PET-OMAD-S (machine-learned potential) run on Al5InN6 in P31m, +1.5% biaxial strain in the (0001) plane finished: lowest optical phonon frequency at Γ (imaginary shown as negative) = 164.8 1/cm
PBEsol run on ordered Hg₀.₅Zn₀.₅S in P3m1 finished: lowest optical phonon frequency at Γ (imaginary shown as negative) = 36.91 1/cm
MACE-MPA-0+D3(BJ) (machine-learned potential) run on GaB₃N₂P₂ in Imm2, +1.6% biaxial strain parallel to (010), zero out-of-plane strain (remark: doubtful: it relaxed to a cell whose proportions differ from the given one's by over 8%) finished: lowest optical phonon frequency at Γ (imaginary shown as negative) = -309.6 1/cm
PET-OMAD-S (machine-learned potential) run on ordered Hg₀.₂₅Zn₀.₇₅S₀.₅Se₀.₅ in P3m1 finished: lowest optical phonon frequency at Γ (imaginary shown as negative) = 27.75 1/cm
PBE+D3 run on t-Te, -2.4% biaxial strain parallel to (0001), zero out-of-plane strain finished: lowest optical phonon frequency at Γ (imaginary shown as negative) = 73.53 1/cm
PET-OMat-S+D3(BJ) (machine-learned potential) run on BN, sheet, +1.6% biaxial strain in its plane finished: lowest optical phonon frequency at Γ (imaginary shown as negative) = 793.0 1/cm
MACE-MPA-0 (machine-learned potential) run on PtCo2NiSi4 in Pm finished: lowest optical phonon frequency at Γ (imaginary shown as negative) = 100.4 1/cm
vdW-DF-C09 run on marcasite-type RuSb₂ in Pnnm, (001) plane strained biaxially by +2.4% finished: lowest optical phonon frequency at Γ (imaginary shown as negative) = 86.60 1/cm
MACE-MPA-0 (machine-learned potential) run on PdZnAl in F-43m finished: lowest optical phonon frequency at Γ (imaginary shown as negative) = 161.1 1/cm
PBE run on InSn in P6₃/mmc finished: lowest optical phonon frequency at Γ (imaginary shown as negative) = 65.73 1/cm
PBEsol+D3(BJ) run on ordered CdTe₀.₅Se₀.₅ in P-4m2, (001) plane strained biaxially by -3% finished: lowest optical phonon frequency at Γ (imaginary shown as negative) = 13.06 1/cm
CHGNet 0.3.0 (machine-learned potential) run on ordered ZnS₀.₇₅Se₀.₂₅ in P3m1, at 3 GPa finished: lowest optical phonon frequency at Γ (imaginary shown as negative) = 43.60 1/cm
SCAN run on ordered Ga₀.₅Al₀.₅P in P3m1 finished: lowest optical phonon frequency at Γ (imaginary shown as negative) = 96.21 1/cm
PBE run on MoP in P-6m2, -0.8% biaxial strain in the (0001) plane finished: lowest optical phonon frequency at Γ (imaginary shown as negative) = 400.2 1/cm
MACE-MPA-0 (machine-learned potential) run on theta-CuGa₂ in P4/mmm, (001) plane strained biaxially by -2.25% finished: lowest optical phonon frequency at Γ (imaginary shown as negative) = 72.05 1/cm
PBE run on ordered Cs₀.₅Na₀.₅F in R-3m, +1.5% biaxial strain parallel to (0001), zero out-of-plane strain finished: lowest optical phonon frequency at Γ (imaginary shown as negative) = 56.83 1/cm, mean electronic dielectric constant ε_∞ = 2.207, orientationally averaged refractive index in the long-wavelength limit = 1.486, double refraction (n_e − n_o) = -0.024